Computed values

r²SCAN+rVV10 gives the isolated Pd adatom on Os(0001) at an A step (square microfacet) a d(Os)_min at the bottom of the step of 2.64 Å, an adatom Bader charge at the step's foot of -0.14 e and a magnitude of the Hirshfeld spin moment at the step's foot of 0.00 μB.